{"formula": "orthorhombic ZnGeN2", "case": "point defect V_Zn", "xc": "r2SCAN with HSE06 band edges", "zero-phonon transition energy for electron capture by the q = -1 defect [eV]": 1.80, "lattice relaxation energy for electron capture by the -1 charge state [eV]": 0.53, "mean phonon energy Eph for capture of an electron by the -1 charge state [meV]": 60, "lower bound on the Huang–Rhys factor S for electron capture in charge state -1": 8.8, "classical energy barrier to non-radiative electron capture by the defect in charge state -1 [eV]": 0.77, "emission peak energy for radiative electron capture in charge state -1 [eV]": 1.27}